1. CaGa2As2O7 (R32), S_O (2-fold site), substitution level 1/21: DFT-LDA (remark: doubtful: it includes the strain energy of another functional's geometry) substitution energy 2.77 eV
2. K2CdSnS4 (I-42m): optB88-vdW (remark: doubtful: it includes the strain energy of another functional's geometry) energy of formation -1.01 eV per atom
3. Cd2GeAs4 (Pnma), Mn_Ge, substitution level 1/4: DFT (PBEsol) (remark: doubtful: the moment doesn't fit the electron count, so bands are partly filled on this k-mesh) net spin moment of the cell 3.653 μB, largest spin moment on one atom 3.250 μB
4. SrRuCoAs2 (I-4m2), Ba_Sr, substitution level 1/5: r2SCAN meta-GGA density of states within about 0.4 eV of the Fermi level 0.420 states/eV per atom
5. Mg2LaAu4Zn (R-3m), (10-10) slab, 5.2 Å thin film: r2SCAN+D3(BJ) work function 3.65 eV
6. CaRuIrSi2 (I-4m2), (100) slab, 8.2 Å thin film: rev-vdW-DF2 work function 4.47 eV
7. YCo2P2 (P-3m1): r2SCAN meta-GGA lattice constant a 3.717 Å, lattice constant c 6.350 Å
8. Ti2W2C3 (C2/m): r2SCAN meta-GGA density of states within about 0.2 eV of the Fermi level 0.329 states/eV per atom
9. Co2NiAg (I4/mmm), Au_Co, substitution level 1/18: DFT (PBEsol) substitution energy -0.19 eV
10. CoNi5 (P-6m2): r2SCAN meta-GGA energy of formation 0.02 eV per atom
11. Ir4CuGa3 (I4/mmm), Ga_Cu^{0}, 32-atom host supercell: r2SCAN meta-GGA density of states within about 0.4 eV of the Fermi level 0.251 states/eV per atom
12. La3CoGa3Sn2 (P-62m), (10-10) slab, 19.2 Å thin film: GAM density of states within about 0.2 eV of the Fermi level 0.708 states/eV per atom
13. PtPdCu6 (P4/mmm), Pd_Cu^{0} (next to 8 Cu, 2 Pd and 2 Pt), 32-atom cell, μ_i = μ_i(pure element): DFT (PBEsol) defect formation energy 0.18 eV
14. NbMoSi (P-62m): DFT (PBEsol) calculated band gap 0.00 eV
15. TiCoSi (P-62m), Mg_Ti, Mg doping level: 16.7%: r2SCAN meta-GGA lattice constant a 5.992 Å, lattice constant c 3.717 Å, mean distance from the doped site to its 15 nearest neighbours 2.827 Å, change in volume per atom 0.908 %
16. Ni5CuAl4 (P4/mmm), (101) surface, 11.3 Å film: HSE06 hybrid DFT (remark: doubtful: it includes the strain energy of another functional's geometry) surface energy 2.37 J/m²